Simulation summary

Calculations on a surface Mo atom (bonded to O and 10 Mo, and to 2 N of the adsorbate; 1.1 Å below the adsorbate-free surface's top heavy atom) beside intact adsorbed benzotriazole on (110) surface of molybdenum with a 2×1 superstructure of oxygen in threefold hollows at half-monolayer coverage (adsorbed at a surface density of 0.89 × 10¹⁴ per cm²) with PBEsol ΔSCF on r²SCAN+rVV10 geometries (remark: its lab check passed, but had no case like this) yield a Mo 3d5/2 core-level binding energy relative to E$_{F}$ (calibrated against one experimental peak) of 228.16 eV and a Mo 3d5/2 relative binding energy (substrate line set to zero) of 0.26 eV.